DFT results

Compound & Symmetry & Case & Theory & Result \\
\hline
ErHf3Ru4 & Im-3m & (110) surface & r2SCAN & γ_surf 2.40 J m-2 \\
HgMg2 & No. 139 & - & r²SCAN, from the optical spectrum & ħω_p (Drude) 6.84 eV \\
BaCu2O4 & No. 65 & - & r²SCAN+U & E_f -1.43 eV atom⁻¹ \\
B4W3 & No. 71 & spin-orbit: if heavy & Eliashberg theory (on r²SCAN's linear response, with PBEsol's spin-orbit correction) & r2SCAN superconducting coherence length in the clean limit, including any spin-orbit correction 37 nm; superconducting gap variation across the Fermi surface (r2SCAN, SOC-corrected where applicable) 41 %; electron–phonon coupling constant times mean square phonon energy (r2SCAN, including any spin–orbit correction) 970 meV² \\
Ir2Rh & No. 62 & - & r2SCAN & TDDFT reflectance at 58.4 nm 30.0 %; TDDFT reflectance at 30.4 nm 2.95 %; absorption length at 58.4 nm (TDDFT) 3.5 nm; absorption length at 30.4 nm (TDDFT) 12.3 nm \\
O18Re5Ti(10-10) surface & No. 164 & - & r2SCAN & work function φ 6.16 eV \\
Be2GeO4 & No. 36 & - & r2SCAN & atomic volume 9.1 A^3/atom \\
GeHg2Te4 & No. 82 & temperature: 300 & derived from AMSET without the carriers' screening of phonons (r²SCAN's bands fitted to HSE06's, with spin-orbit coupling), and from the phonons' Boltzmann equation (r²SCAN+rVV10) & peak n-type ZT at 600 K with the lattice thermal conductivity scaled from 300 K 0.58 \\